## GaN (gallium(III) nitride), Cd-vacancy pair (Cd_{Ga}–v_{N}), charge +1, spin 1/2, about Cs symmetry, nucleus: Ga with 4 N at 1.93 to 1.99 Å, 5.16 Å from the atom with the most spin
r2SCAN on HSE06 geometries results
remark: this charge is never the stable one; rough, as it's sensitive to the k-mesh; the isotropic part lacks core polarization; in a test radical the isotropic part was over 25% off the all-electron value
isotropic ⁶⁹Ga hyperfine coupling a: 25.3 MHz
axial ⁶⁹Ga hyperfine coupling b (A∥ = a + 2b): 1.61 MHz